- rock-salt HgTe (Fm-3m), started as rocksalt: DFT (PBE) polycrystalline longitudinal sound velocity 2.743 km/s, polycrystalline transverse sound velocity 1.370 km/s, Debye temperature from elastic constants 148.3 K; vs experimental value: HgTe (F-43m): longitudinal speed of sound = 2.76 km/s (298 K), Debye temperature = 147.5 K
- MoWS4 (P-6m2), +2% (0001) biaxial strain: GFN1-xTB (tight binding) (remark: doubtful: it relaxed to a cell whose proportions differ from the given one's by over 8%) lowest optical-branch frequency at the BZ center (negative for an imaginary mode) 21.86 cm⁻¹
- Al2SeS, two-dimensional crystal, +0.75% in-plane biaxial strain: PBE+D3 energy difference ΔE with respect to the unstrained lattice 0.935 meV atom⁻¹, mean normal membrane stress (tension positive) 0.723 N/m
- GaAlN2 (P3m1): GW (G₀W₀@PBE) calculated smallest direct gap 4.039 eV
- CsNa3S2 (C2/m), on the lattice of CsAg3S2: DFT (PBEsol) (remark: without LO-TO splitting) highest optical phonon frequency at Γ 319 cm⁻¹
- titanium nitride, at the lattice parameters of ZrN: WC compression modulus 88 GPa; vs experimental value: unstrained TiN (rock-salt, Fm-3m): bulk modulus = 318 GPa
- MgZn2O3 (Imm2): DFT (PBE) longest Mg bond length in the first coordination shell 1.987 angstrom
- Sn3Si7 (R3m), -0.75% (0001) biaxial strain: DFT (LDA) energy difference ΔE with respect to the unstrained lattice 1.452 meV atom⁻¹, mean in-plane stress (negative in compression) -1.313 GPa
- barium iron tantalate (P4/mmm), at the lattice parameters of Ba2ScTaO6: revTPSS DOS within ~0.2 eV of EF 0.203 states/eV per atom, spin polarisation near the Fermi level -58.24 %, highest spin moment of any atom 3.711 μ_B
- Pb2YInSe5 (Cmc21): DFT (r2SCAN) (remark: doubtful: it includes the strain energy of another functional's geometry) heat of formation -1.09 eV atom⁻¹
- CuAg7O4 (R-3m), +1% (10-10) biaxial strain: BLYP+D3(BJ) V/N 17.5 A^3/atom
- MnCo3PbGa3 (R3): r2SCAN+rVV10 highest spin moment of any atom 3.460 μ_B